Calculated properties

| formula | system | theory | remark | interatomic potential energy U(r) at r = 0.25 Å [eV] | interatomic potential energy U(r) at r = 0.3 Å [eV] | interatomic potential energy U(r) at r = 0.35 Å [eV] | interatomic potential energy U(r) at r = 0.4 Å [eV] | interatomic potential energy U(r) at r = 0.45 Å [eV] | interatomic potential energy U(r) at r = 0.5 Å [eV] |
|---|---|---|---|---|---|---|---|---|---|
| isolated system of one neutral beryllium atom and one neutral oxygen atom | lowest-energy electronic solution found, vs. two non-interacting atoms | scalar-relativistic PBE0 | not checked against measurements | 514.9 | 341.1 | 236.5 | 171.1 | 128.6 | 99.91 |